| Compound | Symmetry | Functional | Remark | E$_{form}$ [eV atom⁻¹] |
|---|---|---|---|---|
| TiPt5 | Cmmm | AM05 | doubtful: it includes the strain energy of another functional's geometry | -0.62 |
| triclinic La$_{4}$TeSe$_{2}$S$_{5}$ | P1, no. 1 | PET-OMAD-S (machine-learned potential) | - | -1.57 |
| SrPb2Zr3F18 | Immm | PBEsol | - | -3.44 |
| rhombohedral V$_{3}$Zr$_{2}$Hf$_{3}$N$_{8}$ | R3m, no. 160 | PBEsol | - | -1.57 |
| cubic CuZn$_{3}$O$_{4}$ | Pm-3m, no. 221 | SevenNet-l3i5 (machine-learned potential) | - | -1.07 |
| monoclinic Mo$_{8}$W$_{2}$Ta | C2/m, no. 12 | r²SCAN | - | -0.05 |
| monoclinic HgAu$_{2}$Li$_{2}$Hf | Cm, no. 8 | r²SCAN | - | -0.34 |
| monoclinic Pb$_{8}$AgCuAu$_{2}$Ni$_{4}$ | C2/m, no. 12 | MACE-MPA-0 (machine-learned potential) | - | 0.06 |
| Cd8S4SeTe3 | Cm | r²SCAN | - | -0.68 |
| W2Se3Te | P2/m | rVV10 | - | -0.32 |
| Pd2OCl2 | I41/amd | HSE06 | - | -0.65 |
| triclinic SnAl$_{2}$I$_{2}$Br$_{4}$ | P1, no. 1 | SOGGA11 | doubtful: it includes the strain energy of another functional's geometry | -0.75 |
| hexagonal AuAgCs$_{6}$O$_{2}$ | P-6m2, no. 187 | PBEsol | - | -0.68 |
| orthorhombic AlGa$_{2}$YN$_{4}$ | Pmm2, no. 25 | PET-MAD-S 1.6 (machine-learned potential) | - | -1.06 |
| tetragonal CdScAlMg | I4/mmm, no. 139 | r²SCAN | - | -0.21 |
| orthorhombic Au$_{2}$AgCa$_{3}$PSb$_{2}$ | Amm2, no. 38 | BEEF-vdW | - | -0.70 |